{"compound": "δ-TaN", "method": "SCAN", "mean magnitude of the group velocity on the Fermi surface [10⁵ m/s]": 10.66}
{"compound": "ordered MgS₀.₅Se₀.₅", "space_group": "R3m, No. 160", "method": "DFT-PBEsol", "effective mass of electrons [m_0]": 0.22}
{"compound": "MgZnO2", "space_group": "P3m1", "method": "DFT (LDA)", "mean atomic volume [Å³ per atom]": 11.6}
{"compound": "ordered Nb₀.₅Ta₀.₅", "space_group": "Cmmm, No. 65", "method": "PET-MAD-S 1.6 (machine-learned potential)", "bulk modulus B [GPa]": 117}
{"compound": "ordered Sn₀.₅Si₀.₅O₂", "space_group": "P2, No. 3", "system": "-1.5% [010] uniaxial strain", "method": "DFT-PBE", "effective mass of electrons [m_0]": 0.47}
{"compound": "GeBi₂Te₄", "system": "sheet, +1% equibiaxial in-plane strain", "method": "vdW-DF-cx", "strain energy [meV per atom]": 1.829, "average in-plane stress (tensile positive) [N/m]": 1.176}
{"compound": "CsCl-type CoSi", "method": "WC", "remark": "doubtful", "mean magnitude of the group velocity on the Fermi surface [10⁵ m/s]": 2.499}
{"compound": "Hf4SSe5Te2", "space_group": "Pm", "method": "DFT (LDA)", "DOS within ~0.4 eV of EF [states/eV per atom]": 0.408}
{"compound": "ordered Ba₀.₅Sr₀.₅Zr₀.₅Ti₀.₅O₃", "space_group": "F-43m, No. 216", "system": "-2% isotropic strain within the (001) plane", "method": "GLLB-SC", "theoretical energy band gap [eV]": 4.78}
{"compound": "Ti₄CdP₄S", "space_group": "I4/mmm, No. 139", "system": "at a pressure of 4 GPa", "method": "TPSS", "DOS within ~0.2 eV of EF [states/eV per atom]": 0.635}
{"compound": "Ca2ZrHfO6", "space_group": "R3m", "method": "WC", "effective mass of electrons [m_0]": 0.48}
{"compound": "MoC", "space_group": "P63/mmc", "system": "at 10 GPa", "method": "DFT (r2SCAN)", "DOS within ~0.2 eV of EF [states/eV per atom]": 0.359}